Calculated properties

At the HSE06 level, Ga8PGeAs5Sb (P1) (closely spaced impurity pair) shows a calculated largest Eg near the Fermi energy of 0.823 eV and a calculated energy gap between occupied and unoccupied states of 0.000 eV.
According to mBEEF, scheelite-type SrMoO4 (I41/a) has a calculated largest Eg near the Fermi energy of 4.106 eV and a calculated energy gap between occupied and unoccupied states of 4.106 eV.